Calculations on the (100) face of HfGeO₄ in #113 (4.6 Å film) with hybrid DFT (HSE06) yield an E_surf of 1.05 J/m^2.

Calculations on intermetallic HfPd₂In in #123 with r2SCAN+SOC yield a density of states N(E) averaged over approximately EF ± 0.4 eV of 0.457 states/eV per atom.

Calculations on Bi at the Mo position (BiMo) in MoTi₄C₄N in #166 (1 in 4) with DFT (r2SCAN) yield a substitution energy E_sub of 7.91 eV.

Calculations on Te at the Zn position (TeZn) in chalcopyrite SnZnP₂ in #122 (25% Te) with r2SCAN+D3(BJ)-ATM yield a theoretical width of the largest electronic gap close to EF of 0.209 eV and a theoretical energy gap between occupied and unoccupied states of 0.209 eV. Experimentally, undoped SnZnP2 (I-42d) has a band gap of 1.45 eV (298 K).

With rev-vdW-DF2, we obtain for the (10-10) surface of PdPtSb2 in P-3m1 (7.1 Å film) (remark: doubtful: it includes the strain energy of another functional's geometry) an E_surf of 0.85 J/m^2.

Calculations on InGaSb2 in Pmn21 with DFT (r2SCAN) yield a heat of formation of -0.22 eV per atom.

With hybrid DFT (HSE06), we obtain for a neutral Ga vacancy defect (VGa) (5-fold site) in lanthanum platinum gallium silicide (La₂Pt₄Ga₃Si) in #21 (30-atom cell, from the pure elements) (remark: doubtful: it includes the strain energy of another functional's geometry) a formation energy E_f of 2.27 eV.

Calculations on RbNa4I5 in C2/m with HSE03 yield a theoretical Eg^dir of 4.321 eV.